DFT results

DFT (r2SCAN) run on cubic TiTaCo2 in Fm-3m finished: titanium 3d occupation number per atom = 2.9, occupied Ti 3d band center relative to the Fermi level = -2.19 eV, tantalum 5d occupation number per atom = 4.2, occupied Ta 5d band center relative to the Fermi level = -2.68 eV, cobalt 3d occupation number per atom = 7.7, occupied Co 3d band center relative to the Fermi level = -2.69 eV
r²SCAN+rVV10 run on triclinic C15H15NO4 in P-1 finished: carbon 2p occupation number per atom = 2.7, barycentre of the filled part of the C 2p band referenced to the valence band edge E_v = -5.82 eV, hydrogen 1s occupation number per atom = 0.7, barycentre of the filled part of the H 1s band referenced to the valence band edge E_v = -6.48 eV, oxygen 2p occupation number per atom = 4.4, barycentre of the filled part of the O 2p band referenced to the valence band edge E_v = -4.98 eV
r²SCAN+U run on monoclinic CuIrAsO6 in C2/c finished: copper 3d occupation number per atom = 9.2, barycentre of the filled part of the Cu 3d band referenced to the valence band edge E_v = -4.17 eV, iridium 5d occupation number per atom = 6.4, barycentre of the filled part of the Ir 5d band referenced to the valence band edge E_v = -4.19 eV, arsenic 4s occupation number per atom = 0.7, barycentre of the filled part of the As 4s band referenced to the valence band edge E_v = -10.15 eV
r²SCAN+rVV10 run on monoclinic CuMgScTe3 in P21/m finished: tellurium 5p occupation number per atom = 4.9, barycentre of the filled part of the Te 5p band referenced to the valence band edge E_v = -2.99 eV
DFT (r2SCAN) run on tetragonal La2Pd3Ga4Al in P-4m2 finished: gallium 4s occupation number per atom = 1.1, occupied Ga 4s band center relative to the Fermi level = -6.51 eV, gallium 4p occupation number per atom = 2.1, occupied Ga 4p band center relative to the Fermi level = -2.60 eV, aluminum 3p occupation number per atom = 2.1, occupied Al 3p band center relative to the Fermi level = -3.29 eV
DFT (r2SCAN) run on rhombohedral Sc4Ru2CuAl in R-3m finished: aluminum 3p occupation number per atom = 2.5, occupied Al 3p band center relative to the Fermi level = -2.42 eV
r²SCAN+U+rVV10 run on trigonal ordered Rb1.5Na0.5CoBr4 in P-3m1 finished: rubidium 4p occupation number per atom = 6.0, barycentre of the filled part of the Rb 4p band referenced to the valence band edge E_v = -9.46 eV, cobalt 3d occupation number per atom = 7.3, barycentre of the filled part of the Co 3d band referenced to the valence band edge E_v = -2.99 eV, bromine 4p occupation number per atom = 5.7, barycentre of the filled part of the Br 4p band referenced to the valence band edge E_v = -1.30 eV
DFT (r2SCAN) run on monoclinic Ag3TaI2F6 in C2/m finished: silver 4d occupation number per atom = 9.9, barycentre of the filled part of the Ag 4d band referenced to the valence band edge E_v = -2.37 eV, tantalum 5d occupation number per atom = 2.0, barycentre of the filled part of the Ta 5d band referenced to the valence band edge E_v = -6.28 eV, iodine 5p occupation number per atom = 5.3, barycentre of the filled part of the I 5p band referenced to the valence band edge E_v = -2.14 eV